DFT results

With WC, we obtain for a wurtzite MgTe(10-10) slab (t_film = 16.0 Å) an E_vac − E_VBM of 5.83 eV. With PBE0@PBE, we obtain for a (10-10)-oriented slab of GaN (around 8 angstroms thick, outermost gallium swapped out for boron) an E_vac − E_VBM of 7.14 eV.